Simulation summary

| crystal | system | theory | remark | total energy gain from adding 2 free H atoms, charge state +2 throughout [eV] | total energy gain from adding 2 free H atoms, charge state +1 throughout [eV] | total energy gain from adding 2 free H atoms, charge state 0 throughout [eV] | total energy gain from adding 2 free H atoms, charge state -1 throughout [eV] | total energy gain from adding 2 free H atoms, charge state -2 throughout [eV] | binding energy (positive if bound) relative to 2 free H atoms (Fermi level at mid-gap of monoclinic HfO2) [eV] |
|---|---|---|---|---|---|---|---|---|---|
| missing O atom with 2 H atoms added, near the boundary of monoclinic HfO₂(001) on amorphous SiO₂ | 5.9 Å from interface 1, on the monoclinic HfO₂ side | r²SCAN | one site in one model; its depth differs with its charge; not checked against measurements | 6.18 | 4.67 | 5.72 | 5.72 | 6.02 | 6.18 |